According to r²SCAN, BaPt2GeBi in P21/m has an a-axis length of 4.812 Å, a b-axis length of 4.697 Å, a lattice parameter c of 10.40 Å, a calculated density of 11.43 g/cc, a ⟨d_NN⟩ of 2.727 Å and a β (conventional cell) of 90.73 deg. According to HSE06, substitutional Cl on the O site (Cl_O) (site 2 of 2) in sodium ferrite in Pc, monoclinic (substitution level 1/16) has a calculated max. energy gap near E_F of 2.284 eV, a calculated energy gap between occupied and unoccupied states of 2.284 eV, a net magnetic moment of the simulation cell (spin only) of 1 Bohr magnetons and a largest on-site spin moment of 3.891 Bohr magnetons. At the PET-MAD-S 1.6 (machine-learned potential) level, Sr2Mg2AgAu3Zn2 in C2, monoclinic shows a V/N of 22.3 Å³ per atom. According to rMS-RPBEl, the LuVO3(001) surface in Pnma, orthorhombic (5.1 Å thin film) has a conduction band minimum below the vacuum level of 3.04 eV. According to r2SCAN+rVV10, Pd substituting for Al in wurtzite AlN in P63mc (1 in 36) has a substitution energy E_sub of 7.45 eV. At the r2SCAN+rVV10 level, substitutional Ga on the Co site (Ga_Co) in CoPtF6 in R-3, rhombohedral (substitution level 1/4) shows a substitution energy E_sub of -1.27 eV. At the LDA level, substitutional Si on the Ga site (Si_Ga) in NiGaSn in F-43m, cubic (substitution level 1/8) (remark: doubtful: it includes the strain energy of another functional's geometry) shows a substitution energy E_sub of 0.30 eV. At the r²SCAN level, Ir substituting for Ru in Mg7Y3Ru in P63/mmc (1 in 4) shows an a-axis length of 10.22 Å, a lattice parameter c of 6.044 Å, an average nearest-neighbor distance at the 8-coordinate dopant site of 2.824 Å and a change in average atomic volume of 0.135 %.